DFT results

TaPdTe5 (Cmcm) by HSE06+D3(BJ) (remark: doubtful: it includes the strain energy of another functional's geometry) → enthalpy of formation -0.38 eV atom⁻¹
Sr2In3GaO8 (R-3m) by GGA-PBEsol → static εr 10.9
TiBi4 (C2/c), (001) surface, 6.8 Å thick film by PET-MAD-S 1.6 (machine-learned potential) (remark: doubtful: the cells may differ in a second way, such as a distortion that only some of them made, so their differences needn't come from the stated change) → surface energy σ 0.21 J/m2
CrB-type YGe, (110) surface, 3.9 Å thick film by HSE12s+SOC → D(E) averaged from about 0.2 eV below to about 0.2 eV above EF 0.904 states/eV per atom
Sr2IrZn (R3m), (11-20) surface, 10.8 Å film by HSE06 → D(E) averaged from about 0.2 eV below to about 0.2 eV above EF 0.544 states/eV per atom
MgY2HfO6 (R3), neutral Y-on-Hf antisite defect (Y_Hf), 40-atom supercell by GGA-PBEsol → total spin magnetic moment of the cell 1 μB, largest local magnetic moment (spin contribution) 0.107 μB
RbNa2Au3BiSb (R3m) by SOGGA11 → average volume per atom 29.1 Å3/atom
TiFe2Rh, (110)-oriented slab, ~8 Å thick, outermost Fe replaced by Os by MS-B86bl → theoretical bandgap energy 0.00 eV
Pb2SrCaTe4 (P2/m) by GGA-PBEsol → bulk modulus 41 GPa
Co3Ni (R-3m), (11-20) surface, 4.9 Å thick film by vdW-DF-C09 → electron work function 4.27 eV
TiVO4 (P2_1/m), (001) surface, 17.9 Å thick film by LDA+U (remark: doubtful: it includes the strain energy of another functional's geometry) → surface energy σ 0.98 J/m2
AgIBr2 (C2/m), (100) surface, 7.4 Å film by LDA → IP 5.83 eV